DFT results

crystal & symmetry & system & theory & remark & result & experimental value \\
\hline
Al4 Co1 Fe1 Ir4 Ni2 Zr4 & I$\bar{4}$2m, No. 121 & - & DFT-PBEsol & - & density of states within about 0.4 eV of the Fermi level 0.517 states/eV per atom; spin polarisation near the Fermi level 19.24 %; largest spin moment on one atom 1.001 μB & - \\
TiW2TaSi4 & Pmm2 & - & PET-OMAD-S (machine-learned potential) & - & formation energy -0.3 eV/atom & - \\
MnFeHfGe2 & I-4m2 & - & DFT-r2SCAN & - & density of states within about 0.2 eV of the Fermi level 0.390 states/eV per atom; spin polarisation near the Fermi level -6.39 %; largest spin moment on one atom 3.225 μB & - \\
Au1 Br1 Cu1 I1 & P3m1, No. 156 & - & TM & doubtful: it includes the strain energy of another functional's geometry & formation energy 0.0 eV/atom & - \\
FeSeSN3Cl2 & P-1 & - & vdW-DF & - & largest spin moment on one atom 2.663 μB & - \\
B20 PtAl & P2$_1$3, No. 198 & -2.4% uniaxial strain parallel to [001] & PBEsol+SOC & - & volume 14 Å³/atom & - \\
Cu1 Sn1 Zr6 & Pm$\bar{3}$, No. 200 & - & PET-OMAD-S (machine-learned potential) & without LO-TO splitting & highest zone-center phonon 211 cm-1 & - \\
Al7 Cu6 Pt1 & P2/m, No. 10 & - & DFT-PBEsol & - & formation energy -0.3 eV/atom & - \\
Ag2 Ge1 S3 & Imm2, No. 44 & - & DFT-PBEsol & - & lattice constant a 3.823 Å; lattice constant b 11.64 Å; lattice constant c 5.838 Å; density 4.916 g/cm³; mean distance to the nearest neighbour 2.323 Å & Ag2 Ge1 S3 (orthorhombic, Cmc21): density 4.82 g/cm³ (experimental) \\
Hf1 Sb1 Y1 & P4/nmm, No. 129 & - & WC & - & density of states within about 0.2 eV of the Fermi level 0.833 states/eV per atom; shear modulus (Hill average) 43.73 GPa; Young's modulus (Hill average) 113.7 GPa; elastic constant C11 129.0 GPa; elastic constant C12 88.51 GPa; elastic constant C13 62.56 GPa & - \\
Al3 La2 Zn5 & P$\bar{4}$m2, No. 115 & under an applied pressure of 1.5 GPa & DFT-PBEsol & - & volume 19 Å³/atom & - \\
Ag1 Cu1 Rh4 & Amm2, No. 38 & lattice fixed to that of Co$_4$AgCu & vdW-DF-C09 & - & calculated band gap 0.0 eV & - \\